the protonolysis reaction RuCl4 + (CH3)2NNH2 → Ru(CH3N(CH3)NH)Cl3 + HCl in the gas phase was studied in ωB97X-D3(BJ), where its length of the reacting H–N bond in the second reactant equals 1.01 Å and its MBO(H–N) for the reacting bond in the second reactant equals 0.99.
the gas-phase reaction Mo(cyclo[CH2CHCHCHCHCHCH])(CO)2 + Si(NH2)(OSiH3)3 → MoH(NHSi(OSiH3)3)(cyclo[CH2CHCHCHCHCHCH])(CO)2 (second reactant: a molecular model of an amino group on oxide; surface modeled: silicon oxynitride) was studied in ωB97X-D3(BJ) (remark: a species has a lower, rearranged form; the path may end in a higher isomer of the product), where its H–N distance in the product (broken bond) equals 3.58 Å, its residual H···N Mayer bond order in the product after cleavage of that bond equals 0.00, its length of the new molybdenum–hydrogen bond in the reaction product equals 1.69 Å, its Mo–H Mayer bond order in the product (new bond) equals 0.80, its length of the new molybdenum–nitrogen bond in the reaction product equals 2.14 Å and its Mo–N Mayer bond order in the product (new bond) equals 0.68.